Simulation summary

| Crystal | Case | Functional | Remark | (+/-) defect level above the top of the valence band [eV] | (+/-) defect level below the bottom of the conduction band [eV] |
|---|---|---|---|---|---|
| titanite-type AlCaO5Ta | Al on the Ca site | hybrid DFT (HSE06) | further charges may be stable | 4.58 | 0.97 |